Computed values

formula, space group, case, theory, remark, K0 [GPa], experiment
WCu₈, "I4/mmm, No. 139", -, PBEsol, -, 181, -
InTlH₆, "Fm3̄m, No. 225", -, SevenNet-0 (machine-learned potential), -, 51, -
N, P21, at 4 GPa, rev-vdW-DF2, -, 22, N (solid) at ambient pressure: bulk modulus = 1.2 GPa (isothermal)
Fe₂Co₅Ni₅, "C2/m, No. 12", -, EAM (force field), -, 167, -
MgAl₂SnO₆, "P3̄m1, No. 164", -, MACE-MPA-0+D3(BJ) (machine-learned potential), -, 118, -
Mg₂CdBr₆, "C2/m, No. 12", -, PET-OMat-S+D3(BJ) (machine-learned potential), -, 20, -
Cr₂Au₃Cu, "P4/mmm, No. 123", -, PET-OMat-S (machine-learned potential), not the ground state, 116, -
SrVB₄, "P6/mmm, No. 191", -, MACE-MPA-0 (machine-learned potential), -, 201, -
Ti₆CoPd, "I4/mmm, No. 139", -, EAM (force field), -, 127, -
NaSr₃Pd, "I4mm, No. 107", -, PET-MAD-S 1.6 (machine-learned potential), -, 14, -
CF2OS, P21/c, -, rVV10, -, 11, -
AuAlS2, P42/m, -, r2SCAN, -, 12, -